ordered W0.5Mo0.5O3 [C2/m]; DFT-PBE; shortest W–X distance (X any atom) 1.918 Å
WTeO6 [Fm-3m]; DFT-PBEsol (remark: doubtful); shortest W–X distance (X any atom) 1.889 Å